Computed values

| Formula | Symmetry | Case | Functional | Remark | Result |
|---|---|---|---|---|---|
| ReInBa2O6 | #225 | substitutional palladium impurity at the indium site (PdIn), 1 in 4 | r2SCAN+D3(BJ) | - | near-Fermi-level density of states (DOS, window half-width ≈ 0.4 eV) 0.152 states/eV per atom; DOS spin polarization near E_F 89.37 %; M_tot per cell 5 μ_B; max. atomic spin moment m_s 1.109 μ_B |
| MnWNb14 | #123 | - | DFT-PBEsol | - | near-Fermi-level density of states (DOS, window half-width ≈ 0.4 eV) 1.187 states/eV per atom |
| CdSn6ZnO8 | Pm | neutral Sn vacancy (site 2 of 6), 32-atom cell | HISS | - | near-Fermi-level density of states (DOS, window half-width ≈ 0.4 eV) 0.035 states/eV per atom |
| Al4Cu2NiRh | #5 | substitutional platinum impurity at the nickel site (PtNi), 1 in 4 | hybrid DFT (HSE06) | - | near-Fermi-level density of states (DOS, window half-width ≈ 0.4 eV) 0.248 states/eV per atom |
| Ti2CaO4 | #63 | substitutional aluminum impurity at the titanium site (AlTi), 1 in 12 | r2SCAN+SOC | - | near-Fermi-level density of states (DOS, window half-width ≈ 0.4 eV) 0.384 states/eV per atom |
| Fe2GaSi | P4/mmm | Zn substituting for Si, 1 in 8 | r2SCAN+rVV10 | doubtful: the cells may be in different spin or electronic states, so their differences needn't come from the stated change | near-Fermi-level density of states (DOS, window half-width ≈ 0.4 eV) 0.603 states/eV per atom; DOS spin polarization near E_F -24.34 %; M_tot per cell 4.58 μ_B; max. atomic spin moment m_s 1.169 μ_B |
| Mg6La2Si3 | P31m | - | rSCAN | - | near-Fermi-level density of states (DOS, window half-width ≈ 0.4 eV) 0.194 states/eV per atom |
| SrAcFeO4 | I4mm | neutral Fe vacancy, 35-atom cell | DFT (r2SCAN) | - | near-Fermi-level density of states (DOS, window half-width ≈ 0.4 eV) 0.097 states/eV per atom; DOS spin polarization near E_F 82.68 %; M_tot per cell 17 μ_B; max. atomic spin moment m_s 3.365 μ_B |
| yttrium hexaboride (YB6) | #221 | - | hybrid DFT (HSE06) | - | near-Fermi-level density of states (DOS, window half-width ≈ 0.4 eV) 0.107 states/eV per atom |
| VRh3 | Pm-3m | - | r2SCAN+rVV10 | - | near-Fermi-level density of states (DOS, window half-width ≈ 0.4 eV) 0.666 states/eV per atom |
| CoRu2 | #164 | - | hybrid DFT (HSE06) | - | near-Fermi-level density of states (DOS, window half-width ≈ 0.4 eV) 0.544 states/eV per atom; DOS spin polarization near E_F -4.23 %; max. atomic spin moment m_s 2.088 μ_B |
| RuBi2CaO6 | #146 | neutral bismuth vacancy (VBi) (site 1 of 2), 30-atom cell | DFT (r2SCAN) | - | near-Fermi-level density of states (DOS, window half-width ≈ 0.4 eV) 0.067 states/eV per atom; DOS spin polarization near E_F 5.97 %; M_tot per cell 9 μ_B; max. atomic spin moment m_s 1.759 μ_B |